| formula | symmetry | case | method | remark | V/N [Å³ per atom] |
|---|---|---|---|---|---|
| ordered Mg0.5Zn0.5O | No. 156 | (0001) biaxial strain, ε = +3% | rigid-ion Morse (force field) | doubtful: it relaxed to a cell whose proportions differ from the given one's by over 8% | 10.6 |